According to HSE06 ΔSCF on r2SCAN+rVV10 geometries, an N atom (in Cl2H2NSi; bonded to 2 H and Si; accepting an H bond from O, donating an H bond to O) of the adsorbed product of the step O-SiCl3* + NH3 → O-SiCl2(NH2)* + HCl (earlier: SiCl4 binds at O-H and loses Cl as HCl) on SiO2(101) (α-cristobalite, single SiOH: 4.9 nm⁻²) (coverage 0.61 per nm²) (remark: its lab check passed, but had no case like this; the product may have lower forms) has a core-level N 1s binding energy (from the vacuum level of the adsorbate-free surface, calibrated to one measured line) of 405.07 eV. According to PBEsol ΔSCF on r2SCAN+rVV10 geometries, a surface N atom (bonded to 2 Si, and to Al of the adsorbate; 1.4 Å below the adsorbate-free surface's top heavy atom) beside the adsorbed product of the step N-AlMe(OiPr)* + NH3 → N-Al(NH2)(OiPr)* + CH4 (earlier: AlMe2(OiPr) monomer binds at N-H and loses Me as CH4) on β-Si3N4(0001) slab terminated by 6.0 NH2 and 6.0 NH per square nanometer of surface (coverage 0.67 per nm²) (remark: its lab check passed, but had no case like this; the product may have lower forms) has a core-level N 1s binding energy (from the vacuum level of the adsorbate-free surface, calibrated to one measured line) of 400.12 eV and a core-level N 1s binding-energy shift (relative to the substrate's own line) of -0.43 eV.